Simulation summary

compound & space group & case & functional & result \\
\hline
tantalum mononitride & P6$_3$/mmc, #194 & cell parameters taken from HfN & PBE & ⟨d$_{NN}$⟩ 2.277 Å; ⟨d⟩ from the Ta site to its 6 NNs 2.277 Å \\
HfRu$_3$ & Pm-3m, #221 & - & r2SCAN & ⟨d$_{NN}$⟩ 2.773 Å; lattice constant a 3.922 Å; ⟨d⟩ from the Ru site to its 12 NNs 2.773 Å \\
rutile-type zirconium dioxide & - & ε$_{biax}$ = +1% in the (001) plane, all other strains zero & PBEsol & ⟨d$_{NN}$⟩ 2.107 Å; minimum first-shell coordination distance d$_{min}$ of O 2.107 Å; longest center-to-vertex distance in the O coordination polyhedron 2.120 Å \\
MnGeS2 & C2/m & on the lattice of MnSnS2 & PBE & ⟨d$_{NN}$⟩ 2.715 Å; ⟨d⟩ from the Ge site to its 6 NNs 2.825 Å \\
TaMo$_5$N$_6$ & C2/m, #12 & +2.4% [010] uniaxial strain, lateral dimensions fixed & PBEsol & ⟨d$_{NN}$⟩ 2.169 Å; minimum first-shell coordination distance d$_{min}$ of N 2.154 Å; longest center-to-vertex distance in the N coordination polyhedron 2.222 Å \\
CrGaO3 & R32 & +2.25% biaxial strain in the (0001) plane, other dimensions held & PBEsol & ⟨d$_{NN}$⟩ 1.982 Å; minimum first-shell coordination distance d$_{min}$ of O 1.974 Å; longest center-to-vertex distance in the O coordination polyhedron 2.089 Å \\
alpha-MgCl2 & R-3m & +2.4% biaxial strain in the (0001) plane, other dimensions held & PBE+D3(BJ) & ⟨d$_{NN}$⟩ 2.527 Å; minimum first-shell coordination distance d$_{min}$ of Mg 2.527 Å; longest center-to-vertex distance in the Mg coordination polyhedron 2.527 Å \\
WMoGe$_2$Si$_2$ & Cm, #8 & ε$_{biax}$ = -3% in the (010) plane, all other strains zero & PBE & ⟨d$_{NN}$⟩ 2.581 Å; minimum first-shell coordination distance d$_{min}$ of Mo 2.560 Å; longest center-to-vertex distance in the Mo coordination polyhedron 2.684 Å \\
tin diiodide & - & free-standing 2D crystal & PBEsol & ⟨d$_{NN}$⟩ 3.163 Å; vertical height h between the lowest and highest atoms 3.688 Å; lattice constant a 4.452 Å; ⟨d⟩ from the Sn site to its 6 NNs 3.163 Å \\
Li$_2$CoMn$_3$O$_8$ & R-3m, #166 & +3% [11-20] uniaxial strain, lateral dimensions fixed & PBE & ⟨d$_{NN}$⟩ 1.940 Å; minimum first-shell coordination distance d$_{min}$ of O 1.927 Å; longest center-to-vertex distance in the O coordination polyhedron 1.996 Å \\
Li$_2$HfWO$_6$ & R3, #146 & sheared by +3% between the [0001] and [1-100] axes & PBE & ⟨d$_{NN}$⟩ 1.955 Å; minimum first-shell coordination distance d$_{min}$ of O 1.874 Å; longest center-to-vertex distance in the O coordination polyhedron 2.422 Å \\
GeSi5N8 & I-4 & +1.5% uniaxial strain along [110], other dimensions held & LDA & ⟨d$_{NN}$⟩ 1.748 Å; minimum first-shell coordination distance d$_{min}$ of Ge 1.829 Å; longest center-to-vertex distance in the Ge coordination polyhedron 1.834 Å \\